Computed values

Crystal & Symmetry & Case & Theory & Result \\
\hline
Pt$_{3}$Fe$_{5}$ & I4/mmm & - & HSE06 hybrid DFT & calculated E$_{g}$ 0.0 eV \\
Ni$_{2}$OCl$_{2}$ & I4$_{1}$/amd & - & r2SCAN meta-GGA & calculated E$_{g}$ 0.5 eV \\
NiMn$_{4}$C$_{2}$As & P-6m2 & - & DFT (PBEsol) & a-axis lattice constant 2.889 Å; cell parameter along the c axis 11.54 Å; crystal density 7.516 g cm⁻³; average nearest-neighbour interatomic distance 2.088 Å; smallest first-neighbour distance of carbon 1.938 Å; distance from C to its farthest first-shell neighbor 1.974 Å \\
RhCo$_{5}$MoTa & P4/mmm & - & MACE-MPA-0 (machine-learned potential) & bulk modulus B$_{0}$ 244 GPa \\
Sc$_{2}$MgN & P6$_{3}$/mmc & (0001) biaxial strain, ε = +1.5% & HSE06 hybrid DFT & near-Fermi-level density of states (DOS, window half-width ≈ 0.2 eV) 0.687 states/eV per atom \\
AuRb$_{2}$Br$_{7}$ & I4/mmm & - & r2SCAN meta-GGA & atomic volume 37 Å³ per atom \\
CoNiGeSi & Pm & +1% biaxial strain in the (001) plane & MACE-MPA-0 (machine-learned potential) & atomic volume 13 Å³ per atom \\
hexagonal PuNaCO5 & P63/mmc, hexagonal & +2.4% biaxial strain in the (11-20) plane & r2SCAN meta-GGA & total magnetic moment per atom 0.4 Bohr magnetons per atom \\
ZrHfO$_{4}$ & Cmmm & - & HSE06 hybrid DFT & calculated E$_{g}$ 5.3 eV \\
GaBr2I & C2/m & at 4 GPa & PET-OMat-S+D3(BJ) (machine-learned potential) & atomic volume 30 Å³ per atom \\
In5GaP4Sb2 & Cm & - & r2SCAN meta-GGA & a-axis lattice constant 15.90 Å; b lattice parameter 4.255 Å; cell parameter along the c axis 10.18 Å; crystal density 5.069 g cm⁻³; average nearest-neighbour interatomic distance 2.546 Å; conventional unit cell angle β 105.9 degrees \\
NbY$_{6}$Se$_{12}$ & R-3 & - & HSE06 hybrid DFT & near-Fermi-level density of states (DOS, window half-width ≈ 0.4 eV) 0.416 states/eV per atom \\
Y3NiAl3Ge2 & P-62m & - & MACE-MPA-0 (machine-learned potential) & E$_{f}$ -0.8 eV atom⁻¹ \\
InNi$_{2}$La$_{2}$ & P4/mbm & - & r2SCAN meta-GGA & atomic volume 22 Å³ per atom \\
ZrVCu2Ga4 & P4mm & -1.5% uniaxial strain along [100] & DFT (PBEsol) & calculated E$_{g}$ 0.0 eV \\
CdSb2S4 & R-3m & - & PET-MAD-S 1.6+D3(BJ) (machine-learned potential) & E$_{f}$ -0.5 eV atom⁻¹ \\